DFT results

Task: estimate the r2SCAN result for the fluorine–yttrium complex (F_O–Y_Al) in α-aluminium oxide [R3̄c] (defect charge of +1).
Answer: q_Bader(O) for one atom 3.1 Å from the defect center -1.59 e, ⟨q_Bader⟩ over 2 O atoms at 3.3 Å from the defect centre -1.67 e, q_Bader(O) for one atom 3.5 Å from the defect center -1.68 e, ⟨q_Bader⟩ over 2 O atoms at 3.6 Å from the defect centre -1.67 e, q_Bader(O) for one atom 3.8 Å from the defect center -1.67 e and ⟨q_Bader⟩ over 2 O atoms at 4.0 Å from the defect centre -1.67 e

Q: What does r2SCAN give for O on P's site next to Si on In's site in zinc-blende InP [F-43m] (charge 0, atom: O with 1 Si at 1.62 Å and 1 In at 2.25 Å, part of the defect)?
A: The QTAIM atomic charge of O in the ground state is -1.48 e.

Q: What does r2SCAN give for the yttrium–lithium complex (Y_Hf–Liᵢ) in m-hafnium dioxide (charge 0, atom: O with 1 Li at 1.97 Å, 3 Hf at 2.17 to 2.27 Å and 1 Y at 2.38 Å, 2.0 Å from the defect)?
A: The QTAIM atomic charge of O in the ground state is -1.40 e and the shift in the QTAIM atomic charge of O from its value in the defect-free crystal is -0.05 e.

Task: estimate the r²SCAN on r²SCAN+rVV10 geometries result for a surface O atom (bonded to 3 Zr, and to Si of the adsorbate; 0.8 Å below the adsorbate-free surface's top heavy atom) beside intact adsorbed SiH3(NiPr2) on OH-terminated m-ZrO₂(1̄11) (4.5 bridging OH nm⁻²) (adsorption density 0.75 nm⁻²) (remark: a bond of the surface opens).
Answer: atoms-in-molecules (AIM) charge on O in the ground state -1.47 e and Bader charge of O with the core hole (hole charge included) -0.90 e

Q: What does r2SCAN give for Ga on Mg's site next to a vacancy of O in MgO [Fm-3m] (charge -1, atom: O with 5 Mg at 1.96 to 2.09 Å and 1 Ga at 2.49 Å, 2.5 Å from the defect) (remark: leaves out electrons in basins with no nucleus)?
A: The QTAIM atomic charge of O in the ground state is -1.64 e and the shift in the QTAIM atomic charge of O from its value in the defect-free crystal is 0.03 e.

Q: What does r2SCAN give for the tantalum–vacancy complex (Ta_Hf–V_Hf) in ordered Hf₀.₅Zr₀.₅O₂ [Pc] (ferroelectric orthorhombic phase with alternating (001) planes of Hf and Zr, q = -1)?
A: The q_Bader(O) for one atom 3.1 Å from the defect center is -1.25 e, the q_Bader(Zr) for one atom 3.2 Å from the defect center is 2.67 e, the q_Bader(O) for one atom 3.2 Å from the defect center is -1.23 e, the q_Bader(O) for one atom 3.3 Å from the defect center is -1.26 e, the q_Bader(O) for one atom 3.4 Å from the defect center is -1.31 e and the q_Bader(O) for one atom 3.6 Å from the defect center is -1.32 e.

Task: estimate the r²SCAN on r²SCAN+rVV10 geometries result for an O atom (in C2H7InNO; bonded to H and In) of the adsorbed product of the step O-In(NMe2)2* + H2O → O-In(NMe2)(OH)* + HNMe2 (earlier: In(NMe2)3 monomer binds at O-H and loses NMe2 as HNMe2) on hydroxylated wurtzite ZnO(0001), with 5.6 bridging OH per nm² (coverage 0.92 per nm²) (remark: the slab has an unscreened polarization field; the product may have lower forms).
Answer: atoms-in-molecules (AIM) charge on O in the ground state -1.24 e, Bader charge of O with the core hole (hole charge included) -0.74 e and core-hole-induced increase in the adsorbate's Bader electron count (overestimates CT) 0.29

Task: estimate the r²SCAN on r²SCAN+rVV10 geometries result for a surface O atom (bonded to Si, and to Ga of the adsorbate; 0.3 Å below the adsorbate-free surface's top heavy atom) beside the adsorbed product of the step O-GaCl2* + H → O-GaCl* + HCl (earlier: GaCl3 monomer binds at O-H and loses Cl as HCl) on α-cristobalite SiO₂ (101) with silanol number αOH = 4.9 nm⁻² (single silanols) (adsorption density 0.61 nm⁻²) (remark: the product may have lower forms).
Answer: atoms-in-molecules (AIM) charge on O in the ground state -1.46 e and Bader charge of O with the core hole (hole charge included) -0.84 e

Task: estimate the r²SCAN on r²SCAN+rVV10 geometries result for a surface O atom (bonded to 2 Ga, and to Si of the adsorbate; 0.1 Å above the adsorbate-free surface's top heavy atom) beside reacted trisilylamine (split into H8NSi3 (on Ga and O) and H (on Ga)) on pristine β-Ga₂O₃(010) (adsorption density 0.73 nm⁻²) (remark: the surface is metastable, as it has a lower form; other products may be lower).
Answer: atoms-in-molecules (AIM) charge on O in the ground state -1.49 e and Bader charge of O with the core hole (hole charge included) -0.88 e

Q: What does r²SCAN on r²SCAN+rVV10 geometries give for an O atom (in CHO2; bonded to C, and to 2 Y of the surface) of reacted HCOOH (split into CHO2 (on Y) and H (on O)) on bixbyite-phase Y₂O₃ (111) surface after fluorination (3.1 × 10¹⁴ bridging F atoms/cm²) (adsorption density 0.52 nm⁻²) (remark: other products may be lower)?
A: The atoms-in-molecules (AIM) charge on O in the ground state is -1.32 e, the Bader charge of O with the core hole (hole charge included) is -0.75 e and the core-hole-induced increase in the adsorbate's Bader electron count (overestimates CT) is 0.15.

Q: What does r2SCAN give for Zr on Sc's site next to Zr on Sc's site in cubic Sc2O3 [Ia-3] (charge 0, on the Sc site with 6 O at 2.08 to 2.16 Å)?
A: The q_Bader(O) for one atom 1.3 Å from the defect center is -1.37 e, the q_Bader(O) for one atom 2.5 Å from the defect center is -1.39 e, the ⟨q_Bader⟩ over 2 O atoms at 2.7 Å from the defect centre is -1.39 e, the ⟨q_Bader⟩ over 3 O atoms at 2.8 Å from the defect centre is -1.38 e, the q_Bader(Sc) for one atom 2.8 Å from the defect center is 2.07 e and the q_Bader(Sc) for one atom 3.0 Å from the defect center is 1.96 e.

Task: estimate the r²SCAN on r²SCAN+rVV10 geometries result for an O atom (in OH; bonded to H, and to Ti of the surface) of the adsorbed product of the step H2O → OH* + H* (H2O dissociates at a bond to H) on bare TiN (100) substrate (adsorption density 0.86 nm⁻²) (remark: the product may have lower forms).
Answer: atoms-in-molecules (AIM) charge on O in the ground state -1.21 e, Bader charge of O with the core hole (hole charge included) -0.79 e and core-hole-induced increase in the adsorbate's Bader electron count (overestimates CT) 0.45

Q: What does r2SCAN give for the aluminum–aluminum complex (Al_La–Al_La) in hexagonal lanthanum(III) oxide [P3̄m1] (charge 0, atom: O with 5 La at 2.44 to 2.86 Å, 3.6 Å from the defect)?
A: The QTAIM atomic charge of O in the ground state is -1.41 e and the shift in the QTAIM atomic charge of O from its value in the defect-free crystal is 0.03 e.

Task: estimate the r2SCAN result for the nitrogen–vacancy complex (N_O–V_O) in alpha-tin(II) oxide [P4/nmm] (charge -1, atom: O with 4 Sn at 2.17 to 2.32 Å and 1 N at 2.78 Å, 2.8 Å from the defect).
Answer: QTAIM atomic charge of O in the ground state -1.32 e and shift in the QTAIM atomic charge of O from its value in the defect-free crystal 0.00 e

Task: estimate the r2SCAN result for the hafnium–vacancy complex (Hf_Ge–V_O) in α-quartz germanium oxide (defect charge of +2).
Answer: q_Bader(O) for one atom 4.9 Å from the defect center -1.29 e, q_Bader(O) for one atom 5.0 Å from the defect center -1.31 e, q_Bader(Ge) for one atom 5.9 Å from the defect center 2.50 e and q_Bader(Ge) for one atom 6.0 Å from the defect center 2.50 e

Q: What does r2SCAN give for an O atom (bonded to 2 Si at 1.61 to 1.65 Å with an angle of 144°; 2.7 Å from the defect's centre; 4.7 Å into the amorphous SiO2 from the electrode's outer plane) at N on O's site (2.1 Å into the amorphous SiO2 from the electrode's outer plane) in a stack of a-HfO₂/a-SiO₂ between TiN(001) electrodes with 1.7 extra O atoms per nm² (remark: one small model of the interface; the stack has a lower, rebuilt form)?
A: The oxygen net charge from Bader partitioning of the ground-state density is -1.68 e and the number of electrons gained by the core-ionized atom in bands within ~1 eV of EF is 0.00.

Q: What does r²SCAN on r²SCAN+rVV10 geometries give for a surface O atom (bonded to H and In, and to In of the adsorbate; 0.4 Å above the adsorbate-free surface's top heavy atom) beside intact adsorbed (3-dimethylaminopropyl)dimethylindium on a-InGaZnO₄ (6.9 OH/nm²) (adsorption density 0.86 nm⁻²) (remark: one small patch, and a learned potential made the glass; the surface is metastable, as it has a lower form; partly dissociated, with a bond stretched by over 18%; a bond of the surface opens)?
A: The atoms-in-molecules (AIM) charge on O in the ground state is -1.28 e and the Bader charge of O with the core hole (hole charge included) is -0.83 e.

Task: estimate the r²SCAN on r²SCAN+rVV10 geometries result for an O atom (in CO; bonded to C) of reacted Mo(CO)6 (split into C5MoO5 (on Ge and Si) and CO (on Si)) on bare Si0.5Ge0.5(100), with buckled dimers (p(2×2)) (coverage 0.82 per nm²) (remark: one random arrangement of the alloy; other products may be lower; less sure, as electrons probably drifted into a level that the hole pulls down).
Answer: Bader charge of O with the core hole (hole charge included) -0.69 e and core-hole-induced increase in the adsorbate's Bader electron count (overestimates CT) 0.75

Task: estimate the r²SCAN on r²SCAN+rVV10 geometries result for an O atom (bonded to 2 Si and Ti of the surface) of reacted Mo(CO)6 (split into C6MoO5 (on Si and Ti) and O (on Si and Ti)) on bare C54-phase TiSi₂(001) (adsorption density 0.64 nm⁻²) (remark: the thin slab distorts; the surface is metastable, as it has a lower form; other products may be lower).
Answer: atoms-in-molecules (AIM) charge on O in the ground state -1.63 e, Bader charge of O with the core hole (hole charge included) -1.02 e and core-hole-induced increase in the adsorbate's Bader electron count (overestimates CT) 0.43

Q: What does r2SCAN give for Li on Be's site next to interstitial H in wurtzite BeO [P63mc] (charge 0, atom: O with 1 H at 0.97 Å and 3 Be at 1.69 Å, 1.0 Å from the defect)?
A: The QTAIM atomic charge of O in the ground state is -1.54 e and the shift in the QTAIM atomic charge of O from its value in the defect-free crystal is 0.18 e.

Q: What does r²SCAN on r²SCAN+rVV10 geometries give for an O atom (in HO2; bonded to H and O, and to Ti of the surface; donating an H bond to O) of the adsorbed product of the step OH* + H2O2 → OOH* + H2O on surface-hydroxylated anatase TiO₂(001) (4.7 OH_t/nm²) (adsorption density 0.78 nm⁻²) (remark: the real surface's full reconstruction is left out; the product may have lower forms; less sure, as electrons probably drifted into a level that the hole pulls down)?
A: The Bader charge of O with the core hole (hole charge included) is -0.44 e and the core-hole-induced increase in the adsorbate's Bader electron count (overestimates CT) is 0.42.